{"formula": "arsenic triselenide", "sg": "C2/m", "case": "Ru interstitial defect (Ru_i)", "xc": "r²SCAN+rVV10", "remark": "the guest may have taken a host atom's site", "Ru–Se nearest-neighbour bond length for charge +3 [Å]": 2.48}
{"formula": "2H-tungsten diselenide", "case": "Ru interstitial defect (Ru_i)", "xc": "r²SCAN+rVV10", "remark": "this charge state isn't settled", "Ru–Se nearest-neighbour bond length for charge 0 [Å]": 2.33}
{"formula": "zinc-blende ZnSe", "sg": "F-43m", "case": "Ru replacing Zn (Ru_Zn)", "xc": "DFT (r2SCAN)", "remark": "this charge state isn't settled", "Ru–Se nearest-neighbour bond length for charge 0 [Å]": 2.45, "distance of the Ru atom from the lattice site, charge 0 [Å]": 0.01}
{"formula": "wurtzite CdSe", "sg": "P63mc", "case": "interstitial Ru", "xc": "r²SCAN+rVV10", "Ru–Se nearest-neighbour bond length for charge +2 [Å]": 2.69, "Ru–Se nearest-neighbour bond length for charge +1 [Å]": 2.85, "Ru–Se nearest-neighbour bond length for charge 0 [Å]": 2.55}
{"formula": "2H-molybdenum diselenide", "case": "Ru interstitial defect (Ru_i)", "xc": "r²SCAN+rVV10", "remark": "this charge state isn't settled", "Ru–Se nearest-neighbour bond length for charge +1 [Å]": 2.35, "Ru–Se nearest-neighbour bond length for charge 0 [Å]": 2.32}